Computed values

We ran HSE06-D3(BJ)//r2SCAN+rVV10 on the reaction Al* + F* + C2H6(g) → Al(C2H5)* + HF(g) at a top Al atom (originally bonded to 5 F) on amorphous AlF$_3$ (1.39 nm² cell) (remark: not checked against measurements; one site of one small amorphous model) and found that its reaction energy of the ligand's uptake is 1.85 eV.
When the reaction In* + F* + HBr(g) → InBr* + HF(g) at a top In atom (originally bonded to 6 F) on InF$_3$(01$\bar{1}$2) (1.17 nm² cell) is calculated with RPBE//r2SCAN+rVV10 (remark: not checked against measurements), the reaction energy of the ligand's uptake is -0.37 eV.
When the reaction Zn(CF3COO)* + F* + CF3COOH(g) → Zn(CF3COO)2* + HF(g) at a top Zn atom (originally bonded to 4 F and 1 O) on fluorinated wurtzite ZnO(10-10), with 11.9 F per nm² (1.34 nm² cell) is calculated with HSE06-D3(BJ)//r2SCAN+rVV10 (remark: not checked against measurements; the surface is metastable, as it has a lower form), the reaction energy of the ligand's uptake is -0.82 eV.
We ran r2SCAN+rVV10 on the reaction Mg* + DME(g) → Mg(DME)* (DME = 1,2-dimethoxyethane) at a top Mg atom (originally bonded to 5 Cl) on MgCl$_2$(10$\bar{1}$4) (1.56 nm² cell) (remark: not checked against measurements) and found that its reaction energy of the ligand's uptake is -1.36 eV.
We ran r2SCAN+rVV10 on the reaction Hf(N2H4)* + N2H4(g) → Hf(N2H4)2* at a top Hf atom (originally bonded to 4 O and 3 Cl) on chlorinated m-HfO$_2$($\bar{1}$11) with 9.2 Cl/nm² (1.31 nm² cell) (remark: not checked against measurements; includes the strain of a crowded layer; may include a rearrangement of the surface) and found that its reaction energy of the ligand's uptake is -1.17 eV.
We ran HSE06-D3(BJ)//r2SCAN+rVV10 on the reaction Ga(hfac)2* + F* + Hhfac(g) → Ga(hfac)3* + HF(g) at the added Ga atom (originally bonded to 6 F) on GaF$_3$(01$\bar{1}$2) plus one GaF$_3$ unit (2.01 nm² cell) (remark: not checked against measurements; a state may be metastable) and found that its reaction energy of the ligand's uptake is 0.52 eV.
We ran RPBE//r2SCAN+rVV10 on the reaction RuCl2* + PMe3(g) → RuCl2(PMe3)* at the added Ru atom (originally bonded to 3 Ru) on Ru(0001) with a single adatom (1.57 nm² cell) (remark: not checked against measurements; a state may be metastable; its electronic state is in doubt) and found that its reaction energy of the ligand's uptake is -0.65 eV.
We ran RPBE//r2SCAN+rVV10 on the reaction Al(NH3)* + NH3(g) → Al(NH3)2* at a top Al atom (originally bonded to 3 F and 3 O) on fluorinated α-Al$_2$O$_3$(0001), θ(F) = 10.2 nm⁻² (in a rebuilt form of the surface, 1.37 nm² cell) (remark: not checked against measurements; a state may be metastable; the starting site has a lower form; the surface has many rebuilt forms, and lower ones may exist) and found that its reaction energy of the ligand's uptake is -0.45 eV.
We ran HSE06-D3(BJ)//r2SCAN+rVV10 on the reaction Zr* + TMEDA(g) → Zr(TMEDA)* (TMEDA = tetramethylethylenediamine) at a top Zr atom (originally bonded to already come out onto the surface, 6.4 Å from its site, and has 6 F) on fluorinated m-ZrO$_2$($\bar{1}$11) with 18.0 F/nm² (in a rebuilt form of the surface, 1.33 nm² cell) (remark: not checked against measurements; the surface has many rebuilt forms, and lower ones may exist; the surface is metastable, as it has a lower form) and found that its reaction energy of the ligand's uptake is -2.49 eV.
When the reaction Sn* + H(Me2amd)(g) → Sn(Me2amd)* + H* (on O) (Me2amd = N,N'-dimethylacetamidinate) at a top Sn atom (originally bonded to 5 O) on (110)-oriented rutile SnO$_2$ with a bare surface (1.29 nm² cell) is calculated with RPBE//r2SCAN+rVV10 (remark: not checked against measurements; sensitive to the slab's thickness), the reaction energy of the ligand's uptake is -1.35 eV.
When the reaction HfCl2* + F* + HCl(g) → HfCl3* + HF(g) at a top Hf atom (originally bonded to 6 F) on HfF$_4$(100) (1.52 nm² cell) is calculated with r2SCAN+rVV10 (remark: not checked against measurements; a state may be metastable), the reaction energy of the ligand's uptake is 0.60 eV.
We ran RPBE//r2SCAN+rVV10 on the reaction Sc(CO)* + CO(g) → Sc(CO)2* at a top Sc atom (originally bonded to 5 F) on ScF3(100) at its fivefold site (1.62 nm² cell) (remark: not checked against measurements; a state may be metastable) and found that its reaction energy of the ligand's uptake is 1.45 eV.
We ran ωB97M-V//r2SCAN+rVV10 on the reaction Li* + F* + HI(g) → LiI* + HF(g) at a top Li atom (originally bonded to 5 F) on LiF(100) (1.18 nm² cell) (remark: not checked against measurements) and found that its reaction energy of the ligand's uptake is 0.41 eV.
When the reaction Ni(SCH3)* + Cl* + CH3SH(g) → Ni(SCH3)2* + HCl(g) at a top Ni atom (originally bonded to 5 Cl) on NiCl2(10-14) (1.44 nm² cell) is calculated with rev-vdW-DF2//r2SCAN+rVV10 (remark: not checked against measurements; its electronic state is in doubt), the reaction energy of the ligand's uptake is -0.06 eV.
We ran rev-vdW-DF2//r2SCAN+rVV10 on the reaction HfH2* + F* + SiH4(g) → HfH3* + SiH3F(g) at a top Hf atom (originally bonded to 6 F) on amorphous HfF$_4$ (1.39 nm² cell) (remark: not checked against measurements; includes a rearrangement of the surface; one site of one small amorphous model) and found that its reaction energy of the ligand's uptake is 0.76 eV.
We ran RPBE//r2SCAN+rVV10 on the reaction Y(tfac)* + Htfac(g) → Y(tfac)2* + H* (on O) (tfac = trifluoroacetylacetonate) at a top Y atom (originally bonded to 5 O) on clean Y$_2$O$_3$(111), bixbyite (D5_3) structure (1.94 nm² cell) (remark: not checked against measurements; a state may be metastable) and found that its reaction energy of the ligand's uptake is -0.54 eV.
We ran ωB97M-V//r2SCAN+rVV10 on the reaction Zn* + Cl* + HCOOH(g) → Zn(HCOO)* + HCl(g) at a top Zn atom (originally bonded to 4 Cl) on (100) facet of δ-ZnCl$_2$ (1.82 nm² cell) (remark: not checked against measurements) and found that its reaction energy of the ligand's uptake is 0.19 eV.
When the reaction Mn* + CO(g) → Mn(CO)* at a top Mn atom (originally bonded to 5 Cl) on MnCl$_2$(10$\bar{1}$4) (1.58 nm² cell) is calculated with r2SCAN+rVV10 (remark: not checked against measurements), the reaction energy of the ligand's uptake is -0.42 eV.
When the reaction Fe(acac)* + Cl* + Hacac(g) → Fe(acac)2* + HCl(g) at a top Fe atom (originally bonded to 5 Cl) on FeCl2(10-14) (1.50 nm² cell) is calculated with HSE06-D3(BJ)//r2SCAN+rVV10 (remark: not checked against measurements), the reaction energy of the ligand's uptake is 0.15 eV.
We ran r2SCAN+rVV10 on the reaction Mg* + F* + Al(CH3)3(g) → Mg(CH3)* + AlF(CH3)2(g) at a top Mg atom (originally bonded to 5 F) on MgF$_2$(110) (1.58 nm² cell) (remark: not checked against measurements; a state may be metastable) and found that its reaction energy of the ligand's uptake is 1.40 eV.
When the reaction Zn* + F* + SiI4(g) → ZnI* + SiFI3(g) at a top Zn atom (originally bonded to 5 F) on ZnF$_2$(110) (1.65 nm² cell) is calculated with RPBE//r2SCAN+rVV10 (remark: not checked against measurements), the reaction energy of the ligand's uptake is -0.68 eV.
We ran HSE06-D3(BJ)//r2SCAN+rVV10 on the reaction Zr* + F* + H(Me2amd)(g) → Zr(Me2amd)* + HF(g) (Me2amd = N,N'-dimethylacetamidinate) at a top Zr atom (originally bonded to 6 F) on β-ZrF4(100) (1.54 nm² cell) (remark: not checked against measurements) and found that its reaction energy of the ligand's uptake is -0.39 eV.
We ran r2SCAN+rVV10 on the reaction Ga* + PEt3(g) → Ga(PEt3)* at a top Ga atom (originally bonded to 3 F and 2 O) on fluorinated β-Ga$_2$O$_3$(010) with 11.6 F/nm² (1.37 nm² cell) (remark: not checked against measurements; the surface is metastable, as it has a lower form) and found that its reaction energy of the ligand's uptake is -2.67 eV.
We ran HSE06-D3(BJ)//r2SCAN+rVV10 on the reaction In(OCH3)2* + CH3OH(g) → In(OCH3)3* + H* (on O) at a top In atom (originally bonded to 5 O) on bare bixbyite In2O3(111) (1.78 nm² cell) (remark: not checked against measurements; a state may be metastable) and found that its reaction energy of the ligand's uptake is -0.86 eV.